| Compound | Space group | Case | Functional | Result |
|---|---|---|---|---|
| InGa4Al3Sb8 | R3m | - | r2SCANh+SOC | computed minimum direct energy gap 0.605 eV |
| Sn3Ge3N8 | R-3m | - | TASK | computed minimum direct energy gap 1.918 eV |
| mercury indium gallium telluride (HgInGaTe4) | I-4 | - | DFT-LDA | computed minimum direct energy gap 0.547 eV |
| YGe2NbO8 | I-4 | on the lattice of ScGe2NbO8 | HSE | computed minimum direct energy gap 4.782 eV |
| Ag2CuSbSe4 | I-4 | - | HSE | computed minimum direct energy gap 0.544 eV; directionally averaged hole effective mass (harmonic mean) 0.191 m0 |
| K2AuF | R-3m | - | GGA-PBEsol | computed minimum direct energy gap 2.137 eV |
| lithium cadmium gallium telluride (LiCd2GaTe4) | I-42m | at 3 GPa | HSE | computed minimum direct energy gap 2.341 eV |
| ZrTeS4 | P2/m | +5.4% shear, axes [100] and [010] | SOGGA11-X | computed minimum direct energy gap 3.075 eV |